{"formula": "MgPd14V", "sg": "P4/mmm", "case": "palladium-site copper (site 1 of 5), sublattice concentration 1/28", "xc": "DFT-r2SCAN", "near-Fermi-level density of states (DOS, window half-width ≈ 0.4 eV) [states/eV per atom]": 1.095, "spin polarization ratio near the Fermi energy [%]": 19.13, "maximum spin magnetic moment on a single atom [μ_B]": 1.741}
{"formula": "Pt4SSe5Te2", "sg": "P1", "case": "neutral Se interstitial, 24-atom cell", "xc": "MS-PBEl", "near-Fermi-level density of states (DOS, window half-width ≈ 0.4 eV) [states/eV per atom]": 0.273}